First-principles data

crystal & system & theory & remark & relative energy with respect to the ferroelectric Pca2_1 phase [meV per formula unit] \\
\hline
aluminum-doped o-HfO$_{2}$ (Pbcn), dopant content 6.25% of cation sites, compensating oxygen-vacancy content 1.56% of oxygen sites & fully relaxed Hf$_{30}$Al$_{2}$O$_{63}$ supercell, one special quasi-random structure & HSE06 on r2SCAN+rVV10 geometries & not checked against measurements & -5.8 \\